Simulation summary

Q: What does TASK give for V_C close to the interface between nitrided SiO2 and the polar faces of 4H-SiC (1.3 Å into the 4H-SiC from interface 1, the Si face, (0001), of 4H-SiC against nitrided SiO2, at a site bonded to 4 Si) (remark: one site in one model; shallow levels aren't counted; the defect moves or rebonds away from this site)?
A: The equilibrium charge state for EF = E_VBM of 4H-SiC is 2 e and the stable charge q for a Fermi energy at the 4H-SiC conduction-band edge is -2 e.